We ran PBEsol on wurtzite-structure AlN with 16.7% of its cation sites occupied by In (Al<sub>40</sub>In<sub>8</sub>N<sub>48</sub> SQS (one configuration), (0001) film strained biaxially by -1%, homogeneous +P to -P or reverse switching through the layered hexagonal structure) (remark: not checked against measurements) and found that its switching barrier is 549.7 meV per formula unit, its energy of the reversed state relative to the start, with the dopants left in place is 0.3 meV per formula unit and its spontaneous polarization (half the charge switched along c) is 134.6 μC/cm². We ran a collision-limit estimate on ωB97M(2)//PBE0-D3(BJ) with Lindemann falloff on the gas-phase reaction Ir(EtCp)(CO)2 → Ir(CO)2 + EtCp (remark: not checked against measurements; far from the other functionals; spin-orbit coupling is treated only roughly) and found that its log10 of an upper bound on the rate constant in s⁻¹ (300 °C, in 100 Pa of N2) is -19.5. We ran r²SCAN on an O atom (bonded to 2 In and 1 Ga at 1.89 to 2.17 Å) in amorphous In-Ga-Zn-O (In:Ga:Zn = 1:2:1) (pristine, quenched model 2) (remark: such values missed their lab check; a learned potential made the glass) and found that its quadrupole coupling C_Q of ¹⁷O is 3.95 MHz and its field-gradient asymmetry η is 0.48. When the decomposition of the OH adsorbate to H and O adatoms on aluminum-terminated Al<sub>3</sub>Ta(110) is calculated with RPBE//rev-vdW-DF2 (remark: not checked against measurements), the reaction energy (each species adsorbed separately) is 0.16 eV. When an O atom (bonded to 3 In and 1 Ga; to 2 In and 1 Ga without the defect; 2.70 Å from the defect) at interstitial H (charge -1; as H on metal; nearest metals Zn at 1.7 Å, In at 1.9 Å, In at 3.4 Å, Zn at 3.5 Å and Ga at 3.5 Å) in low-density amorphous InGaZnO<sub>4</sub> (4.75 g/cm³) is calculated with r²SCAN (remark: such values missed their lab check; a learned potential made the glass; usually not the lowest form at this charge; includes a lasting rearrangement of the glass), the quadrupole coupling C_Q of ¹⁷O is -4.52 MHz and the field-gradient asymmetry η is 0.65. When an ordered monolayer of the phosphonic acid C10H6F17O3P (R-PO(OH)2 → RPO3H* + ½ H2, R = 1H,1H,2H,2H-perfluorodecyl) on bare W(110) (2.36 molecules per nm², 1 per cell) is calculated with rev-vdW-DF2, the number of gauche bonds in the tails is 1 per cell, the mean number of bonds to the surface is 3 per molecule and the mean bond length from the molecule's O to the surface's W is 2.27 Å. We ran r²SCAN+rVV10 on Si(111):H with one H on every top-layer Si atom, after uptake of 2.6 HF per nm² (1.15 nm² surface cell) (remark: a rebuilt layer, which a real surface needn't reach; from a provisional projection) and found that its mean ICOHP of the intact back bonds to Si before the modification (surface Si bonded to 1 H of the added atoms) is -5.54 eV and its mean ICOHP of the intact back bonds to Si after the modification (surface Si bonded to 1 H of the added atoms) is -5.59 eV. We ran PW6B95-D3(BJ)//ωB97X-D3(BJ) on the gas-phase oxidative addition WCp2 + SiH4 → WH(SiH3)Cp2 (remark: the same calculation in ωB97M-V missed its lab check on activation energies; part of the path wasn't followed, so the barrier may be higher; strong spin-orbit coupling is left out) and found that its transition-state enthalpy at 298 K (relative to the separated reactants, triplet path) is 28.9 kJ/mol. We ran HSE06-D3(BJ)//r²SCAN+rVV10 on the reaction Hf(OiPr)* + iPrOH(g) → Hf(OiPr)2* + H* (on O) at a top Hf atom (originally bonded to 6 O) on clean (-111)-oriented slab of monoclinic HfO<sub>2</sub> (1.31 nm² surface cell) (remark: not checked against measurements) and found that its reaction energy of the ligand's uptake is -1.75 eV. When interstitial Ag in monoclinic ZrO2 (space group P21/c) is calculated with DD-RSH-CAM, the distance from the Ag atom to its nearest neighbour, O (charge +3) is 1.94 Å, the distance from the Ag atom to its nearest neighbour, O (charge +2) is 2.05 Å, the distance from the Ag atom to its nearest neighbour, O (charge +1) is 2.14 Å and the distance from the Ag atom to its nearest neighbour, O (charge -1) is 2.13 Å. We ran HSE06 on tetragonal P42/nmc HfO<sub>2</sub> with Cd substituting 3.12% of the cation sites and charge-compensating vacancies on 1.56% of the O sites (stress-free, Hf<sub>31</sub>CdO<sub>63</sub> SQS supercell, one configuration) (remark: the same calculation in r2SCAN+rVV10 missed its lab check; the tetragonal cell is distorted, and is tetragonal only on average; the cell is held, and may deform if free; linear only in small fields; functionals disagree widely) and found that its mean static permittivity (at fixed strain) is 31.7, its lowest principal static permittivity (at fixed strain) is 18.7, its middle principal static permittivity (at fixed strain) is 32.7 and its highest principal static permittivity (at fixed strain) is 43.7. When manganese substituted for nickel at the (110) twin boundary in MnP-structured NiSi (solute coverage 2.94 atoms/nm²) is calculated with PBEsol + Landauer transport (remark: the same calculation in r2SCAN missed its lab check on pure metals' clean boundaries; the functionals differ widely on the added resistance; what a magnetic solute adds depends strongly on the functional; the functionals differ on the solute's moment; may not be converged), the specific resistance added to the clean boundary's is 0.46 fΩ m², the specific resistance is 1.60 fΩ m², the mean electron reflection probability is 49.7 % and the Landauer conductance per area is 0.3098 ×10¹⁵ S/m².